Simulation summary

crystal & symmetry & case & functional & remark & E$_{vac}$ − E$_{CBM}$ [eV] & lab value \\
\hline
Sr$_{2}$ZnPAs(100) slab & P2$_{1}$/m, no. 11 & 7.0 Å thick film & r2SCAN & - & 2.47 & - \\
Li2O & P42/mnm & (100) surface, 10.7 Å film & LDA & - & 1.29 & - \\
potassium hexafluorobromate (KBrF$_{6}$) & R$\bar{3}$m, no. 166 & (11$\bar{2}$0) facet, 7.7 Å thick film & HISS+SOC & - & 3.77 & - \\
FrSnAs & P63mc & (10-10) surface, 7.3 Å film & HISS+SOC & - & 2.29 & - \\
tetragonal FeMoO4Cl & P4/nmm & 2D form, 2-layer stack & r2SCAN+rVV10 & not the ground state & 6.77 & - \\
rock salt lead telluride(110) slab & - & 11.4 Å thick film & r2SCAN+rVV10 & - & 4.23 & PbTe (cubic, Fm-3m): electron affinity = 4.6 eV (298 K) \\
mercuric iodide (HgI$_{2}$) & - & two-dimensional structure & r2SCAN+rVV10 & - & 4.33 & - \\
SrHgO$_{2}$ & - & (11$\bar{2}$0)-oriented film, with a thickness of about 12 Å & HSEsol & - & 1.86 & - \\
orthorhombic CsO$_{4}$I(001) slab & Pnma, no. 62 & 21.6 Å thick film & HSE06 & - & 3.78 & - \\
USeO$_{5}$ & P2$_{1}$/m, no. 11 & two-dimensional structure, 2-layer & rVV10 & - & 5.21 & - \\
K$_{2}$SCl$_{4}$Br$_{2}$(101) slab & I4/m, no. 87 & 17.0 Å thick film & PBEsol & - & 4.42 & - \\
NdTeCl & - & (001)-oriented film, about 8 Å thick, with selenium in place of the outermost tellurium & PBEsol & - & 5.33 & - \\